At the PET-MAD-S 1.6 (machine-learned potential) level, Al4P3Sb (R3m) shows an average volume per atom of 22.5 Å³/atom.
At the PW91 level, delta-Ni2Al3 (+3% [0001] uniaxial strain) shows a D(E) averaged from about 0.2 eV below to about 0.2 eV above EF of 0.274 states/eV per atom and a σ (uniaxial, tension positive) of 7.110 GPa.
According to r2SCAN meta-GGA, cubic Ta (Im-3m, #229) (-0.5% (001) biaxial strain) has a resistivity–mean free path product in the basal plane of 4.271 10⁻¹⁶ Ω m², a bulk resistivity × MFP, c direction of 4.393 10⁻¹⁶ Ω m², an elastic strain energy of 0.676 meV/atom and an avg. in-plane stress (+ = tension) of -1.300 GPa.
At the r2SCAN meta-GGA level, rhombohedral NaPCO (R3m, #160) (remark: doubtful) shows a mean NN distance of 1.648 Å, a lattice parameter a of 4.162 Å, a length of lattice vector c of 16.19 Å and a mean first-shell distance at the P site of 1.579 Å.